Simulation summary

LaIrCN (space group P4/nmm); DFT (r2SCAN); mean Bader basin volume (La) 19.1 Å³; mean Bader basin volume (Ir) 15.9 Å³; mean Bader basin volume (C) 6.9 Å³; mean Bader basin volume (N) 13.2 Å³
CaAg3O4 (space group Pm-3n, no. 223); hybrid DFT (HSE06); computed band gap 0.00 eV
CsFeBP2O8(OH) (space group P2_1/c, no. 14); r2SCAN+U shifted to the HSE06 gap; onset of direct absorption at 1 per μm 4.21 eV; computed onset above band gap 0.04 eV; onset of direct absorption at 10 per μm 4.36 eV; direct absorption at 589 nm 0.00 per μm; efficiency of an ideal solar cell 0.5 μm thick by direct absorption 0.0 %
V2Co3Pt (space group Cmmm); DFT (r2SCAN); mean Bader basin volume (V) 9.7 Å³; mean Bader basin volume (Co) 12.0 Å³; mean Bader basin volume (Pt) 17.8 Å³
BaP2TeO8 (space group R32); DFT (r2SCAN); volume 13.8 Å³/atom
Hf2NbMn9 (space group R-3m, no. 166); DFT (r2SCAN); states at the Fermi level per eV per atom of its element (Hf 5d) 0.63; states at the Fermi level per eV per atom of its element (Nb 4d) 1.36; states at the Fermi level per eV per atom of its element (Mn 3d) 0.55
Pd6Cu5Sn (space group Cmmm); DFT (r2SCAN); states at Fermi level with spin-orbit coupling 0.22 per eV per atom
ZrRuGa5 (space group P4/mmm, no. 123); DFT (r2SCAN); states at the Fermi level per eV per atom of its element (Zr 4d) 0.50; states at the Fermi level per eV per atom of its element (Ru 4d) 0.59; states at the Fermi level per eV per atom of its element (Ga 4s) 0.032; states at the Fermi level per eV per atom of its element (Ga 4p) 0.20
Na3NbBr7 (space group Cm); r2SCAN+rVV10; distance to the next valence band of its spin 1.32 eV
SrRh2Ga3 (space group P6/mmm, no. 191); DFT (r2SCAN); field gradient Vzz (Ga) -11.4 ×10²¹ V/m²; field gradient's asymmetry (Ga) 0.92; quadrupole coupling size (Ga) 47.0 MHz; highest NQR line (Ga) 26.6 MHz
HfTiIr2Sb2 (space group Pm); DFT (r2SCAN); hole mass (at 5° from a) 0.71 m_e; hole mass (along b) 0.72 m_e; hole mass (at 5° from the normal to the ab plane) 0.73 m_e
NaCuScTe3 (space group P2_1/m, no. 11); r2SCAN+rVV10; formation energy -0.92 eV/atom
Pb2RuF8 (space group C2/m, no. 12); DFT (r2SCAN); electron mass (along a) 42 m_e
Nb5Si (space group Cmmm, no. 65); DFT (r2SCAN); absorption of a small sphere in water (400 to 700 nm) 12 μm²/μm³; absorption of a small sphere in water (700 to 1350 nm) 3.0 μm²/μm³
Sc2ZnSi (space group P21/m); DFT (r2SCAN); net magnetic moment 0.11 μB/atom
Sc2MgPt4Ga (space group R-3m, no. 166); DFT (r2SCAN); reflectance (450 nm) 32 %; reflectance (550 nm) 51 %; reflectance (633 nm) 76 %; reflectance (650 nm) 78 %
Y6SnSe2S3 (space group C2/m); DFT (r2SCAN); plasma frequency 2.71 eV; rms Fermi velocity 4.58 ×10⁵ m/s; resistivity times mean free path 32.7 ×10⁻¹⁶ Ω m²; lowest plasma frequency 2.34 eV; highest plasma frequency 2.97 eV; resistivity times mean free path along best axis 27.9 ×10⁻¹⁶ Ω m²
Rb2Ac2PaS6 (space group C2/m); r2SCAN+rVV10; volume 33.8 Å³/atom
Ca6Ag2Al (space group Fmmm, no. 69); DFT (r2SCAN); colour CIELAB (L*) 88; colour CIELAB (a*) -4; colour CIELAB (b*) 22; colour CIELAB (C*) 22
C24H20Mn3N10O10 (space group P-1, no. 2); r2SCAN+rVV10; electrons per atom (filled shells, N 2p) 3.3; band centre from the valence band top (filled shells, N 2p) -5.46 eV; electrons per atom (filled shells, H 1s) 0.6; band centre from the valence band top (filled shells, H 1s) -7.31 eV
Ca2MgRh4Ge3 (space group P-4m2); DFT (r2SCAN); field gradient Vzz (Ca) 0.95 ×10²¹ V/m²; field gradient's asymmetry (Ca) 0.05; quadrupole coupling size (Ca) 0.934 MHz; highest NQR line (Ca) 0.200 MHz; field gradient Vzz (Mg) 0.27 ×10²¹ V/m²; field gradient's asymmetry (Mg) 0.00
C22H32CuF2N4O6 (space group P-1, no. 2); r2SCAN+rVV10; distance to the next valence band of its spin 0.83 eV; distance to the valence top of the other spin 0.34 eV
Na2TlIrF8 (space group Cmmm, no. 65); DFT (r2SCAN); mean electron effective mass 1.80 m_e
Rb3ZnSn4 (space group Pmmn, no. 59); DFT (r2SCAN); plasma frequency 2.22 eV; rms Fermi velocity 4.55 ×10⁵ m/s; resistivity times mean free path 47.7 ×10⁻¹⁶ Ω m²; lowest plasma frequency 0.72 eV; highest plasma frequency 3.02 eV; resistivity times mean free path along best axis 23.5 ×10⁻¹⁶ Ω m²